First-principles data

crystal, space group, case, functional, remark, result
second transition structure in the reaction where the OH⁻ anion cleaves the Si–N bond of Si(NH2)2(OH)–NHSiH3 (a molecular model of silicon nitride) in water, -, "3 further explicit waters, etchant at 1 mol/L, associative path; at this point: H transfer", B3LYP-D4/C-PCM, -, Si–N_LG distance (LG: leaving group) 1.971 Å; magnitude of the imaginary vibrational frequency 975 1/cm
amorphous Si36F8O68 representing fluorosilicate glass (SiOF) with 7 at.% F, -, "reaction Si-F + HBr → Si-Br + HF of one molecule with one Si-F bond, single representative site, d(Si–F) = 1.57 Å, attacked Si coordination: 1 F + 3 O, leaving F coordination: 1 Si", r2SCAN on r2SCAN+rVV10 geometries, not checked against measurements; the glass is a bond-switching model, initial-state energy (molecule next to the bond) referenced to the free gas and the bare glass -0.10 eV
reaction Ti(N(CH3)2)2(NH)* → Ti(N(CH3)2)(NH)* + N(CH3)2* on N/Ti-terminated TiN(100), -, -, r2SCAN+rVV10//rev-vdW-DF2, the same calculation in rev-vdW-DF2 missed its lab check, barrier height from the adsorbed reactant to the transition state 1.88 eV
IrAl, Pm-3m, "randomly distributed N interstitials, c = 6.1/100 per lattice site, initialized at the position found in a DFT site search, static ions, averaged over current directions", PBEsol + Kubo-Greenwood, "not checked against measurements; spin-orbit coupling, which is left out, would probably raise it; the interstitials may not be on their most stable site; another site could change it twofold or more; many interstitials left their starting site; a cell changed shape, which a film might not allow; not fully relaxed", ρ_res 102 μΩ·cm; residual resistivity per unit defect concentration 17 μΩ cm per % of sites